| crystal | system | method | remark | magnitude of the vacuum-level offset between the two faces [eV] |
|---|---|---|---|---|
| vacuum-separated HfO2 (100) slab containing 6 cation layers and constructed from the monoclinic structure (space group P21/c) | each surface carrying 2 added HF per 27 Å² | LDA on r2SCAN+rVV10 geometries | not checked against measurements; sensitive to the arrangement of H | 0.00 |
| antipolar o-ZrO2 (011) film (Pbca, freestanding, 8 cation layers thick) | Miller indices referred to a 10.1 × 5.3 × 5.1 Å cell, 3 H2O adsorbed per 74 Å² surface cell on each side | LDA on r2SCAN+rVV10 geometries | not checked against measurements; sensitive to the arrangement of H | 0.03 |
| a free-standing (001) film of 6 cation layers cut from anatase (I41/amd) TiO2 | 2×2 cell, with 3 H2O taken up on each face per 57 Å² cell | r2SCAN on r2SCAN+rVV10 geometries | not checked against measurements; sensitive to the arrangement of H | 0.00 |
| a free-standing (011) film of 8 cation layers cut from monoclinic (P21/c) Hf0.5Zr0.5O2 | Hf and Zr in alternate planes, with 3 × (O replaced by NH) on each face per 38 Å² cell | r2SCAN on r2SCAN+rVV10 geometries | not checked against measurements; sensitive to the arrangement of H | 0.03 |